DFT results

Crystal  Space group  Theory  Remark  Maximum zone-center phonon frequency (no LO-TO splitting) [cm^-1]
ordered Ge0.2Si0.8  I-4m2, no. 119  hybrid DFT (HSE06)  without LO-TO splitting  511
SrLaPt2Sb2  P-3m1  hybrid DFT (HSE06)  without LO-TO splitting  193